Simulation summary

With DFT-LDA, we obtain for an ordered HgS₀.₂Se₀.₈(11-20) slab (R3m, No. 160) (8.6 Å thick) an electron affinity (EA) of 4.97 eV.
Calculations on neutral aluminum on the antimony site (next to 3 Al and 1 Ga) in Ga₂Al₃As₃Sb₂ (P1, No. 1) (cell size N_atoms = 30) with GGA-PBE (remark: doubtful: the moment doesn't fit the electron count, so bands are partly filled on this k-mesh) yield a calculated gap between the highest occupied and lowest unoccupied levels of 0.000 eV.